Calculations on a Si atom (in SiH3; bonded to 3 H, and to N of the surface) of the adsorbed product of the step SiH3(NSi2H6) → SiH3* + NSi2H6* on bare TiN (100) substrate (surface coverage 0.86 nm⁻²) with RPBE ΔSCF on r2SCAN+rVV10 geometries (remark: not checked against measurements; the program warned about the relaxation's electronic state; the product may have lower forms) yield a vacuum-referenced Si 2p3/2 BE shift (adsorbate-free substrate's work function added) from the gas-phase SiH3(NSi2H6) value for Si with bonds to 3 H and N of -2.79 eV.

With r2SCAN ΔSCF on r2SCAN+rVV10 geometries, we obtain for a Si atom (in H7NSi3; bonded to 3 H and N) of reacted trisilylamine (split into H7NSi3 (on N) and 2 × H (on Al)) on bare AlN(10-10) (coverage 1.08 per nm²) (remark: not checked against measurements; other products may be lower) a Si 2p3/2 core-level shift (CLS) referenced to Si coordinated by 3 H and N in gas-phase SiH3(NSi2H6) of -0.86 eV, a silicon 2p3/2 initial-state core-level shift relative to Si bonded to 3 H and N in gaseous SiH3(NSi2H6) of 0.15 eV and a screening (final-state) component of the Si 2p3/2 XPS shift relative to Si bonded to 3 H and N in free SiH3(NSi2H6) molecules of -1.01 eV.

Calculations on a Si atom (bonded to O and 3 C) of intact adsorbed SiMe3(OH) on a-HfO2 functionalized with OH at 6.7 groups/nm² (surface coverage 0.84 nm⁻²) with r2SCAN ΔSCF on r2SCAN+rVV10 geometries (remark: not checked against measurements; one small patch, and a learned potential made the glass) yield a core-level Si 2p3/2 binding-energy shift (relative to Si bonded to O and 3 C in gaseous SiMe3(OH)) of -0.70 eV, an initial-state part of the Si 2p3/2 shift (relative to Si bonded to O and 3 C in gaseous SiMe3(OH)) of 0.43 eV and a final-state (screening) part of the Si 2p3/2 shift (relative to Si bonded to O and 3 C in gaseous SiMe3(OH)) of -1.13 eV.

With r2SCAN ΔSCF on r2SCAN+rVV10 geometries, we obtain for a Si atom (bonded to 2 N and 2 C) of intact adsorbed SiMe2(NMe2)2 on uncovered (111) face of platinum (surface coverage 0.94 nm⁻²) (remark: not checked against measurements) a core-level Si 2p3/2 binding-energy shift (relative to Si bonded to 2 N and 2 C in gaseous SiMe2(NMe2)2, after adding the adsorbate-free surface's work function) of 1.44 eV, an initial-state part of the Si 2p3/2 shift (relative to Si bonded to 2 N and 2 C in gaseous SiMe2(NMe2)2, after adding the adsorbate-free surface's work function) of 3.37 eV and a final-state (screening) part of the Si 2p3/2 shift (relative to Si bonded to 2 N and 2 C in gaseous SiMe2(NMe2)2, after adding the adsorbate-free surface's work function) of -1.93 eV.

Calculations on a Si atom (in F3Si; bonded to 3 F, and to O of the surface) of reacted SiF4 (split into F3Si (on Ga and O) and F (on Ga)) on clean β-Ga2O3(010) slab (surface coverage 0.73 nm⁻²) with HSE06 ΔSCF on r2SCAN+rVV10 geometries (remark: not checked against measurements; the surface is metastable, as it has a lower form; other products may be lower) yield a XPS chemical shift of Si 2p3/2 vs. Si bonded to 4 F in SiF4(g) of -1.58 eV.

Calculations on a Si atom (bonded to 4 F, and to N of the surface) of intact adsorbed SiF4 on bare GaN (10-10) substrate (surface coverage 1.01 nm⁻²) with r2SCAN ΔSCF on r2SCAN+rVV10 geometries (remark: not checked against measurements; partly dissociated, with a bond stretched by over 18%) yield a XPS chemical shift of Si 2p3/2 vs. Si bonded to 4 F in SiF4(g) of -3.25 eV, a Si 2p3/2 CLS in the initial-state approximation, relative to Si bonded to 4 F in an isolated SiF4 molecule of -0.83 eV and a final-state term of ΔBE(Si 2p3/2) vs. gas-phase SiF4 (reference Si bonded to 4 F) of -2.42 eV.

With HSE06 ΔSCF on r2SCAN+rVV10 geometries, we obtain for a Si atom (in Cl2Si; bonded to 2 Cl, and to 3 O of the surface) of the adsorbed product of the step O-H* + O-SiCl3* → (O)2SiCl2* + HCl (earlier: SiCl4 binds at O-H and loses Cl as HCl) on surface-hydroxylated (0001) α-Al2O3 (areal density of bridging OH = 15.3 nm⁻²) (surface coverage 0.73 nm⁻²) (remark: not checked against measurements; the product may have lower forms) a XPS chemical shift of Si 2p3/2 vs. Si bonded to 4 Cl in SiCl4(g) of -3.26 eV.

Calculations on a Si atom (in HISi; bonded to H and I, and to 2 O of the surface) of reacted SiH2I2 (split into H3IO2Si (with H2O2 from the slab, with no bond to the surface), H (on Ge) and I (on Ge)) on Ge(100)-(2×1):H,OH with one of each on every dimer and all OH along the same edge of the row (surface coverage 0.78 nm⁻²) with HSE06 ΔSCF on r2SCAN+rVV10 geometries (remark: not checked against measurements; other products may be lower) yield a Si 2p3/2 core-level shift relative to Si bonded to 2 H and 2 I in gas-phase SiH2I2 of -1.14 eV.

With RPBE ΔSCF on r2SCAN+rVV10 geometries, we obtain for a Si atom (bonded to 2 N and 2 C) of intact adsorbed SiMe2(NMe2)2 on uncovered (100) face of copper (surface coverage 0.99 nm⁻²) (remark: not checked against measurements; the hole is probably overscreened in this small cell) a core-level Si 2p3/2 binding-energy shift (relative to Si bonded to 2 N and 2 C in gaseous SiMe2(NMe2)2, after adding the adsorbate-free surface's work function) of 0.47 eV.

With r2SCAN ΔSCF on r2SCAN+rVV10 geometries, we obtain for a Si atom (in C4H11NSi; bonded to 2 H and N, and to 3 Mo of the surface) of reacted SiH3(NEt2) (split into C4H11NSi (on Mo) and 2 × H (on Mo)) on uncovered (110) face of molybdenum (surface coverage 0.89 nm⁻²) (remark: not checked against measurements; other products may be lower) a core-level Si 2p3/2 binding-energy shift (relative to Si bonded to 3 H and N in gaseous SiH3(NEt2), after adding the adsorbate-free surface's work function) of -1.82 eV, an initial-state part of the Si 2p3/2 shift (relative to Si bonded to 3 H and N in gaseous SiH3(NEt2), after adding the adsorbate-free surface's work function) of 1.36 eV and a final-state (screening) part of the Si 2p3/2 shift (relative to Si bonded to 3 H and N in gaseous SiH3(NEt2), after adding the adsorbate-free surface's work function) of -3.18 eV.

With HSE06 ΔSCF on r2SCAN+rVV10 geometries, we obtain for a Si atom (in Cl2HO3Si; bonded to O and 2 Cl, and to O of the surface) of the adsorbed product of the step O-SiHCl2* + O3 → O-SiCl2(OOOH)* (earlier: SiHCl3 binds at O-H and loses Cl as HCl) on low-cristobalite SiO2 (101) facet terminated by single silanols at 4.9/nm² (surface coverage 0.61 nm⁻²) (remark: not checked against measurements; the product may have lower forms) a shift in silicon 2p3/2 binding energy from that of silicon bonded to H and 3 Cl in SiHCl3 vapour of -0.35 eV.

With HSE06 ΔSCF on r2SCAN+rVV10 geometries, we obtain for a Si atom (in H2ISi; bonded to 2 H and I, and to O of the surface) of reacted SiH2I2 (split into H2ISi (on O) and I (on In)) on adsorbate-free In2O3(111) in the bixbyite structure (surface coverage 0.56 nm⁻²) (remark: not checked against measurements; other products may be lower) a Si 2p3/2 core-level shift relative to Si bonded to 2 H and 2 I in gas-phase SiH2I2 of -0.57 eV.